1. (010) BaMg₂B₂O₆ surface (P-1), O-terminated, with O and MgB beneath: DFT (r2SCAN) out-of-plane displacement of outer oxygen atoms (positive away from the slab centre) -0.56 Å
2. (100) Al₂Au₂Sm surface (P4/nmm), Al2Au2Sm-terminated, with Al2Au2Sm beneath: DFT (r2SCAN) out-of-plane displacement of outer samarium atoms (positive away from the slab centre) -0.19 Å, out-of-plane displacement of outer gold atoms (positive away from the slab centre) -0.06 Å, out-of-plane displacement of outer aluminum atoms (positive away from the slab centre) 0.10 Å